Calculations on monoclinic CuAu₂RuO₄ [No. 10] with r²SCAN+U yield a bulk modulus K of 146 GPa.